Within rev-vdW-DF2, Si<sub>3</sub>H<sub>8</sub>(ad) → SiH<sub>3</sub>SiH<sub>2</sub>SiH<sub>2</sub>(ad) + H(ad) on Co/Si-terminated CoSi(100) precovered with 13.7 × 10¹⁴ Si atoms/cm² (slab cell with a surface area of 1.17 nm²) (remark: this method missed its lab check on clean surfaces' barriers; it binds differently on the clean surface; the clean surface's value is doubtful) is found to have a transition-state energy relative to that on the clean surface, both referenced to the gas phase of 3.32 eV.

Within rev-vdW-DF2, the surface reaction Mo(N(CH<sub>3</sub>)<sub>2</sub>)4(a) → Mo(CH<sub>3</sub>NCH<sub>2</sub>)(N(CH<sub>3</sub>)<sub>2</sub>)3(a) + H(a) on Mo(110) with a preadsorbed CO density of 9.1 nm⁻² (slab cell with a surface area of 1.75 nm²) (remark: this method missed its lab check on clean surfaces' barriers; it binds differently on the clean surface) is found to have a transition-state energy relative to that on the clean surface, both referenced to the gas phase of 1.10 eV.

Within r2SCAN+rVV10//rev-vdW-DF2, the loss of one H atom from adsorbed CH<sub>3</sub>CH<sub>2</sub>OH to the Ru(0001) surface, leaving CH<sub>2</sub>CH<sub>2</sub>OH* and H*, at a CH<sub>2</sub>CHCH<sub>2</sub> precoverage of 2.9 per nm² (slab cell with a surface area of 1.02 nm²) (remark: the same calculation in rev-vdW-DF2 missed its lab check on clean surfaces' barriers; it binds differently on the clean surface) is found to have a transition-state energy relative to that on the clean surface, both referenced to the gas phase of 0.47 eV.

Within optB88-vdW//rev-vdW-DF2, the reaction SiH2I2* → SiHI2* + H* on Si-terminated PtSi(011) (axes b < a < c) precovered with 3.8 CH2CHCH2 per nm² (1.58 nm² cell) (remark: the same calculation in rev-vdW-DF2 missed its lab check on clean surfaces' barriers; the barrier may be too high, as the path starts above the reactants' lowest state; the layer rearranges into a higher form than its reference, and a lower one may exist; it binds differently on the clean surface) is found to have a transition-state energy relative to that on the clean surface, both referenced to the gas phase of 0.50 eV.

Within rev-vdW-DF2, CH<sub>3</sub>CH<sub>2</sub>I(ad) → CH<sub>2</sub>CH<sub>2</sub>I(ad) + H(ad) on EtCp/Rh(111) (EtCp precoverage 1.9 × 10¹⁴ cm⁻²) (slab cell with a surface area of 1.57 nm²) (remark: this method missed its lab check on clean surfaces' barriers; the barrier may be too high, as the path starts above the reactants' lowest state; only an estimate, as no saddle converged; a reactant or product has no intact minimum; the clean surface's cell may differ in width; further bonds break past the saddle) is found to have a transition-state energy relative to that on the clean surface, both referenced to the gas phase of 1.01 eV.

the reaction H2* → 2 H* on Al-terminated Al3Ti(110) precovered with 3.6 N(CH3)2 per nm² (1.4 nm² cell) was studied in RPBE//rev-vdW-DF2 (remark: DFT didn't follow the whole path; the clean surface's value is doubtful), where its transition-state energy relative to that on the clean surface, both referenced to the gas phase equals 0.12 eV.

Within RPBE//rev-vdW-DF2, the reaction Ir(cod)(Cp)* → Ir(cyclo[CCHCHCHCH])(cod)* + H* on Ir(111) precovered with 7.4 O per nm² (1.61 nm² cell, cod: 1,5-cyclooctadiene) (remark: the barrier may be too high, as the path starts above the reactants' lowest state) is found to have a transition-state energy relative to that on the clean surface, both referenced to the gas phase of 0.88 eV.

Within optB88-vdW//rev-vdW-DF2, the reaction Ni(CH2CHCH2)(Cp)* → Ni(cyclo[CCHCHCHCH])(CH2CHCH2)* + H* on Ni/Si-terminated NiSi(111) precovered with 3.5 CH3 per nm² (slab cell with a surface area of 1.16 nm²) (remark: the same calculation in rev-vdW-DF2 missed its lab check on clean surfaces' barriers; the barrier may be far too high, as the path may not begin at the reactant's lowest pose; the layer rearranges into a higher form than its reference, and a lower one may exist; it binds differently on the clean surface) is found to have a transition-state energy relative to that on the clean surface, both referenced to the gas phase of 0.81 eV.

Within optB88-vdW//rev-vdW-DF2, AlH(CH<sub>3</sub>)<sub>2</sub>* dissociation to AlH(CH<sub>3</sub>)* and CH<sub>3</sub>* on the Al-terminated RuAl(100) surface at a precoverage of 13.0 F nm⁻² (slab cell with a surface area of 1.07 nm²) (remark: the same calculation in rev-vdW-DF2 missed its lab check on clean surfaces' barriers; the barrier may be too high, as the path starts above the reactants' lowest state; the saddle has no imaginary mode on a rigid slab; the surface itself rearranges; the layer rearranges into a higher form than its reference, and a lower one may exist; the saddle is mainly another motion than the bond's breaking; it binds differently on the clean surface) is found to have a transition-state energy relative to that on the clean surface, both referenced to the gas phase of 0.75 eV.

the elementary reaction SiHCl<sub>3</sub>* → SiHCl<sub>2</sub>* + Cl* on the Si-terminated (111) surface of C54-phase TiSi<sub>2</sub> at a preadsorbed I coverage of 5.9 nm⁻² (slab cell with a surface area of 1.36 nm²) was studied in optB88-vdW//rev-vdW-DF2 (remark: the same calculation in rev-vdW-DF2 missed its lab check on clean surfaces' barriers; the layer has a lower arrangement that the search missed; the surface itself rearranges; only an estimate, as no saddle converged; it binds differently on the clean surface), where its transition-state energy relative to that on the clean surface, both referenced to the gas phase equals 1.14 eV.

Ni(CH<sub>2</sub>CHCH<sub>2</sub>)<sub>2</sub>* → Ni(CH<sub>2</sub>CHCH<sub>2</sub>)(CH<sub>2</sub>CHCH)* + H* on Cl-precovered, Si-terminated NiSi<sub>2</sub>(111) (7.8 Cl/nm²) (slab cell with a surface area of 1.15 nm²) was studied in rev-vdW-DF2 (remark: this method missed its lab check on clean surfaces' barriers; the surface itself rearranges; the layer rearranges into a higher form than its reference, and a lower one may exist; it binds differently on the clean surface), where its transition-state energy relative to that on the clean surface, both referenced to the gas phase equals 3.11 eV.

Within RPBE//rev-vdW-DF2, AlH(CH<sub>3</sub>)<sub>2</sub>_ads → AlH(CH<sub>3</sub>)_ads + CH<sub>3</sub>_ads on CuAl<sub>2</sub>(001) (θ phase, Al termination, 9.6 preadsorbed Cl/nm²) (slab cell with a surface area of 1.46 nm²) (remark: the layer has a lower arrangement that the search missed; the barrier may be too high, as the path starts above the reactants' lowest state; the surface itself rearranges; the layer rearranges into a higher form than its reference, and a lower one may exist; may include a further rebuilding of the surface; it binds differently on the clean surface) is found to have a transition-state energy relative to that on the clean surface, both referenced to the gas phase of 1.68 eV.

Within rev-vdW-DF2, the reaction CH3* → CH2* + H* on Si-terminated tetragonal MoSi2(112) precovered with 6.5 CH3 per nm² (1.24 nm² cell) (remark: this method missed its lab check on clean surfaces' barriers; the layer has a lower arrangement that the search missed; the surface itself rearranges; the layer rearranges into a higher form than its reference, and a lower one may exist; may include a further rebuilding of the surface) is found to have a transition-state energy relative to that on the clean surface, both referenced to the gas phase of 0.41 eV.

Within rev-vdW-DF2, Si<sub>3</sub>H<sub>8</sub>* → SiH<sub>3</sub>SiHSiH<sub>3</sub>* + H* on Br-precovered, Si-terminated TaSi<sub>2</sub>(10-12) (7.9 Br/nm²) (slab cell with a surface area of 1.53 nm²) (remark: this method missed its lab check on clean surfaces' barriers; the layer has a lower arrangement that the search missed; the surface itself rearranges; the layer rearranges into a higher form than its reference, and a lower one may exist; may include a further rebuilding of the surface; only an estimate, as no saddle converged; it binds differently on the clean surface) is found to have a transition-state energy relative to that on the clean surface, both referenced to the gas phase of 2.25 eV.

the dissociation of adsorbed HCl into adsorbed Cl and H on the Si-terminated NbSi<sub>2</sub>(10-12) surface precovered with 3.9 SiCl per nm² (slab cell with a surface area of 1.53 nm²) was studied in RPBE//rev-vdW-DF2 (remark: the clean surface's value is doubtful), where its transition-state energy relative to that on the clean surface, both referenced to the gas phase equals 0.38 eV.

the reaction SiH<sub>3</sub>CH<sub>3</sub>* → SiH<sub>2</sub>CH<sub>3</sub>* + H* on Si-terminated CoSi<sub>2</sub>(111) precovered with 3.4 (EtCp) per nm² (slab cell with a surface area of 1.49 nm²) was studied in RPBE//rev-vdW-DF2 (remark: the layer has a lower arrangement that the search missed; the barrier may be too high, as the path starts above the reactants' lowest state; the clean surface's cell may differ in width; it binds differently on the clean surface), where its transition-state energy relative to that on the clean surface, both referenced to the gas phase equals 1.56 eV.